DFT results

| formula | space group | system | theory | remark | result |
|---|---|---|---|---|---|
| bare (110)-oriented Mo | - | band of the symmetric C-H stretch of CH3 bonded to C (one mode per cell) at the reacting site after the step ZnEt2 → ZnEt* + Et*, slab model with a cell area of 1.1 nm² | rev-vdW-DF2 | not checked against measurements; the product may have lower forms | IR band intensity per simulation cell (electric field along the surface normal) 3.8 km/mol |
| indium zinc oxide (amorphous, 5 In per 1 Zn) | - | O atom (of a hydroxyl; neighbours In at 2.17 Å (which has 5 O), In at 2.30 Å (5 O), In at 2.36 Å (5 O); H at 0.970 Å; 0.97 Å from the defect) at two interstitial H from a split H2 (charge 0; as one H on metal and a hydroxyl; the metals nearest to either H are In at 1.8 Å, Zn at 2.3 Å, Zn at 2.4 Å, In at 2.8 Å and In at 2.8 Å) | r2SCAN ΔSCF | a learned potential made the glass | ΔEB(O 1s) with respect to the pristine-film O average 2.33 eV |
| 5-layer stack of H-MoTe2 in AbA CaC BcB CaC AbA stacking | - | stacking sequence read from the bottom up, capital letters denote anions | HSE06 on r2SCAN+rVV10 geometries | not checked against measurements | mean on-site electrostatic potential of layer 2 with respect to that of layer 1 (layers labeled from the bottom) 59.3 mV; mean on-site electrostatic potential of layer 3 with respect to that of layer 2 (layers labeled from the bottom) 51.6 mV; mean on-site electrostatic potential of layer 4 with respect to that of layer 3 (layers labeled from the bottom) -51.6 mV; mean on-site electrostatic potential of layer 5 with respect to that of layer 4 (layers labeled from the bottom) -59.3 mV |
| hexagonal boron nitride | - | C_B–Vac_B complex, in the 0 charge state with spin 1, roughly Cs point symmetry, at the measured lattice | HSE | not fully relaxed | total net spin on boron atoms 0.04 electrons; total net spin on carbon atoms -0.01 electrons; total net spin on nitrogen atoms 1.97 electrons |
| a 2-atom Mn cluster on a free monolayer of MoS2, with one top S in 16 missing | - | lowest form found, unreacted with the surface | rev-vdW-DF2 | the same calculation in r2SCAN+rVV10 missed its lab check; the flat form isn't level | E_bind per atom, free-atom reference (positive = stable) 2.50 eV |
| anatase TiO2 | I41/amd | Ru migration by the interstitial mechanism, path: the lowest for long-range travel, charge +4 | r²SCAN | a rival form or path lies close; the supercell may bias an open shell's anisotropy; not checked against measurements | migration barrier at a hydrostatic volumetric strain of -1.5% 1.450 eV; migration barrier at a hydrostatic volumetric strain of +1.5% 1.481 eV; activation energy for migration under +2% biaxial strain in the (001) plane 1.691 eV; migration energy at -1% strain under uniaxial stress along [100], most favorable orientation 1.379 eV; migration energy at +1% strain under uniaxial stress along [100], most favorable orientation 1.511 eV |
| H–Si(111) (one Si–H bond per top-layer atom) | - | Ta atom (bonded to 5 F and H) of intact adsorbed TaF5, θ = 0.87 nm⁻² | PBEsol ΔSCF on r2SCAN+rVV10 geometries | its lab check passed, but had no case like this; its calibration, in a metal, may not carry over; less sure, as electrons probably drifted into a level that the hole pulls down; less sure for a transition metal in a compound | Ta 4f7/2 binding energy (referenced to the vacuum level of the adsorbate-free surface, calibrated to one measured line) 32.64 eV |
| bixbyite yttrium oxide | - | Fe_Y defect, charge -1, spin 2, on the Y site with 6 O at a mean 2.28 Å, about Ci symmetry, nucleus: Fe with 6 O at 2.22 to 2.31 Å, part of the defect and with the most spin | DD-PBE0 on HSE06 geometries | transition-metal guests' couplings missed their lab check; the orbital term is left out, and may be large | isotropic component of the ⁵⁷Fe A tensor -22.9 MHz; iron-57 axial hyperfine constant (A∥ − A_iso)/2 -5.42 MHz |
| SiO₂ on polar GaN surfaces | - | Ga dangling bond (backed by three N) with Ge in place of the Ga (charge +2; 1.2 Å into the GaN from the interface at the Ga face (0001) of GaN; nearest its centre are Ge at 0.0 Å, N at 1.8 Å and N at 1.8 Å) in a stack | PBEsol on HSE06 geometries | atoms' shifts narrowly missed their lab check; one small model of the interface | defect-induced initial-state O 1s CLS of a single atom at 3.6 Å from the centre of the defect 0.94 eV; defect-induced initial-state N 1s CLS of a single atom at 3.6 Å from the centre of the defect 0.83 eV |
| SiMe3(NMe2) adsorbed on bare ZrN(100) | - | coverage 0.73 per nm², intact | r2SCAN+rVV10 | - | shortest bond from adsorbate N to surface Zr 2.62 Å; largest change in d(Si–N) from the free to the adsorbed molecule 0.059 Å; largest change in d(C–N) from the free to the adsorbed molecule 0.028 Å |
| AlP (F-43m) with Te on 1.56% of the P sites (3.8×10²⁰ cm⁻³) | - | periodic array of neutral dopants, at the undoped r2SCAN lattice, no spin-orbit coupling | LAK on r2SCAN geometries | not checked against measurements | shift with doping of the lowest-lying state of the split conduction band minimum (CBM) -0.117 eV; spectral weight of the lowest sublevel of the split CBM 33 %; ΔEC on doping, 2nd-lowest sublevel of the split edge 0.005 eV; spectral weight of the second-lowest level of the split conduction band edge 67 % |
| AlInP₂ | P4̄m2 | K_In defect | DD-RSH-CAM | a further charge may be stable | lower limit of the stable charge states -2 e |